Q: What does DD-PBE0 on HSE06 geometries give for B on Ga's site next to interstitial N in wurtzite GaN [P63mc] (charge +1, spin 1, about Cs symmetry, nucleus: Ga with 4 N at 1.89 to 2.12 Å, 2.12 Å from the atom with the most spin) (remark: the isotropic part lacks core polarization)?
A: The gallium-69 contact hyperfine constant is 4.25 MHz and the Ga-69 dipolar hyperfine constant A_dip (A∥ = A_iso + 2A_dip) is 3.64 MHz.